- tetragonal RbAl2F7 (P4/mmm, tetragonal): hybrid DFT (HSE06) volume 13 Å³ per atom
- orthorhombic KMn4AsS3 (Cmmm, orthorhombic): DFT (r2SCAN) density 3.57 g/cm³, energy above competing phases 40 meV/atom, cohesive energy 3.81 eV/atom
- triclinic Cr3V2O8 (P1, triclinic): DFT (r2SCAN) volume 10 Å³ per atom
- La3Pt2Sn3 (P-6): DFT (r2SCAN) density 9.09 g/cm³, energy above competing phases 85 meV/atom, cohesive energy 5.13 eV/atom, states at Fermi level 0.27 per eV per atom